hybrid DFT (HSE06) run on monoclinic Zn8SnGe3O16 in Cm, no. 8 finished: energy of mixing from Zn2GeO4 and Zn2SnO4 in the Imma structure = 1.181 meV/atom
TPSS run on hexagonal MgNi2In in P63/mmc, no. 194 finished: energy relative to the Fm-3m structure = 45.20 meV/atom
MACE-MPA-0 (machine-learned potential) run on ScGa2AlN4 in Amm2 finished: formation energy = -0.96 eV/atom
HSE03+SOC run on rhombohedral ordered MgS0.2Te0.8 in R3m, no. 160 finished: computed band gap = 2.26 eV
DFT (r2SCAN) run on white tin (Sn), -0.5% [001] uniaxial strain (remark: without LO-TO splitting) finished: highest zone-center phonon frequency = 126 cm-1; vs lab value: Sn (β-Sn, I41/amd): highest zone-centre phonon = 126.6 cm⁻¹ (Γ5 mode, zero-pressure value of fit to pressure data, Raman spectroscopy)
DFT (r2SCAN) run on hexagonal AuCd5 in P-62m, no. 189 finished: density of states within about 0.2 eV of the Fermi level = 0.199 states/eV per atom
SOGGA run on tetragonal Hf4PtRh in P4/mmm, no. 123 finished: formation energy = -0.68 eV/atom
hybrid DFT (HSE06) run on cubic La3CoSn in Pm-3m, no. 221, (111) biaxial strain, ε = +0.8% finished: lowest optical phonon at the zone centre (negative if imaginary) = 67.04 cm⁻¹
DFT-PBEsol run on Sc2Hf2O7 in C2/m finished: computed smallest direct gap = 4.565 eV
DFT (r2SCAN) run on orthorhombic HfTaW4 in Cmmm, no. 65, constrained to the TiTaW4 lattice finished: phonon-limited resistivity at 300 K = 6.8 μΩ cm
r²SCAN+rVV10 run on monoclinic PtGa2S4 in C2/m, no. 12 (remark: doubtful: a missing or small moment may come from starting with too little spin, or none) finished: density of states within about 0.4 eV of the Fermi level = 0.434 states/eV per atom
mBEEF run on tetragonal RbNaMgSe2 in I-4m2, no. 119 finished: mean electron effective mass = 0.28 m_e
hybrid DFT (HSE06) run on tetragonal MgZr4Cu in P4/mmm, no. 123 finished: lowest optical phonon at the zone centre (negative if imaginary) = 68.06 cm⁻¹
DFT (r2SCAN) run on orthorhombic MoW2Co in Ama2, no. 40 finished: net magnetic moment = 0.56 μB/atom
PET-OMAD-S (machine-learned potential) run on monoclinic Ba2SrCaS4 in P2/m, no. 10, +2.25% [100] uniaxial strain (remark: without LO-TO splitting) finished: highest zone-center phonon frequency = 243 cm-1
DFT-PBEsol run on AuCu4Sb in F-43m (remark: without LO-TO splitting) finished: highest zone-center phonon frequency = 311 cm-1